First-principles data

trigonal C2Ga2HfV3 (space group P3m1, trigonal) / DFT (PBEsol) / intrinsic resistivity at 300 K: 38.7 μΩ cm
tetragonal iridium oxide (IrO2) (space group P42/mnm, tetragonal) / r2SCAN meta-GGA / intrinsic resistivity at 300 K: 8.5 μΩ cm; vs experiment: resistivity 50 μΩ cm (300 K)
tetragonal Al2BaPtSi (space group I4mm, tetragonal) / r2SCAN meta-GGA / intrinsic resistivity at 300 K: 23.3 μΩ cm
SrMgAu2Ge2 (space group P-3m1) / DFT (PBEsol) / intrinsic resistivity at 300 K: 31.8 μΩ cm
NbZnCu4 (space group F-43m) / DFT (PBEsol) / intrinsic resistivity at 300 K: 46.8 μΩ cm
SrZn2 (space group Imma), on the lattice of SrAl2 / r2SCAN meta-GGA / intrinsic resistivity at 300 K: 68.8 μΩ cm
monoclinic PtRu2 (space group C2/c, monoclinic) / r2SCAN meta-GGA / intrinsic resistivity at 300 K: 24.7 μΩ cm
cubic Ag3Ga (space group Pm-3m, cubic) / DFT (PBEsol) / intrinsic resistivity at 300 K: 8.3 μΩ cm
tetragonal AgTi2Zr (space group P4/mmm, tetragonal) / r2SCAN meta-GGA / intrinsic resistivity at 300 K: 46.5 μΩ cm
ScRhAu4 (space group C2/m) / DFT (PBEsol) / intrinsic resistivity at 300 K: 21.1 μΩ cm
trigonal Sb2TeY3 (space group P-3m1, trigonal) / r2SCAN meta-GGA / intrinsic resistivity at 300 K: 22.3 μΩ cm
VMo3N4 (space group P-6m2), +2.4% shear strain between [0001] and [1-100] / DFT (PBEsol) / intrinsic resistivity at 300 K: 18.6 μΩ cm